Calculated properties

- silver in place of an tungsten atom in amorphous W₃₉Si₂₃N₃₈, sample mean, one value per site: PBEsol on r2SCAN geometries (remark: not checked against measurements; a learned potential made the glass; only 1 site gave a value; sites were chosen for an easy hop of the host's atom) impurity–vacancy binding energy with a neighboring V_W (positive values mean attraction) 1.20 eV, ΔQ relative to W self-diffusion (ΔEm − Eb, vacancy mechanism, Eb > 0 for attraction) -1.62 eV
- phosphorus in place of an tungsten atom in amorphous WN, sample mean, one value per site: RPBE on r2SCAN geometries (remark: not checked against measurements; a learned potential made the glass; only 1 site gave a value; sites were chosen for an easy hop of the host's atom) impurity–vacancy binding energy with a neighboring V_W (positive values mean attraction) -0.16 eV, ΔQ relative to W self-diffusion (ΔEm − Eb, vacancy mechanism, Eb > 0 for attraction) -1.36 eV
- vanadium in place of an tungsten atom in amorphous W₂C, sample mean, one value per site: PBEsol on r2SCAN geometries (remark: not checked against measurements; a learned potential made the glass; sites were chosen for an easy hop of the host's atom) impurity–vacancy binding energy with a neighboring V_W (positive values mean attraction) -0.18 eV, jump barrier into an adjacent tungsten vacancy 0.71 eV, ΔQ relative to W self-diffusion (ΔEm − Eb, vacancy mechanism, Eb > 0 for attraction) 0.11 eV
- beryllium in place of an tungsten atom in amorphous W₃₆Si₁₄N₅₀, sample mean, one value per site: r2SCAN meta-GGA (remark: not checked against measurements; a learned potential made the glass; some hops differ from the host atom's; sites were chosen for an easy hop of the host's atom) impurity–vacancy binding energy with a neighboring V_W (positive values mean attraction) 0.40 eV
- P on W's site in amorphous W36Si14N50, mean over sites: r2SCAN meta-GGA (remark: not checked against measurements; a learned potential made the glass; some hops don't start from their lowest state; only 2 sites gave a value; sites were chosen for an easy hop of the host's atom) impurity–vacancy binding energy with a neighboring V_W (positive values mean attraction) 0.91 eV, ΔQ relative to W self-diffusion (ΔEm − Eb, vacancy mechanism, Eb > 0 for attraction) -1.23 eV